DFT results

When monoclinic Cr3Hf3N8Nb2 (#6) (+1.5% biaxial strain in the (100) plane) is calculated with DFT (PBEsol), the longest Cr–X distance (X = first-shell neighbor) is 2.183 Å and the (100) out-of-plane strain is -1.000 %.

When NbMo2CrN4 (P2/m) (-1.5% biaxial strain in the (100) plane) is calculated with DFT (PBE), the longest Cr–X distance (X = first-shell neighbor) is 2.108 Å and the (100) out-of-plane strain is 1.266 %.

When orthorhombic C4CrTaTi2 (#65) (-1% uniaxial strain along [001]) is calculated with DFT (PBE), the longest Cr–X distance (X = first-shell neighbor) is 2.131 Å and the average strain perpendicular to the loading direction is 0.210 %.

We ran DFT-LDA on monoclinic CrMnO8V2 (#12) (+0.5% biaxial strain in the (001) plane) and found that its longest Cr–X distance (X = first-shell neighbor) is 1.948 Å and its (001) out-of-plane strain is -0.541 %.